DFT results

Within r²SCAN, a neutral Ga monovacancy in Ga2InN3 [P63mc, hexagonal] (Ga-rich limit) is found to have a formation energy of 6.03 eV.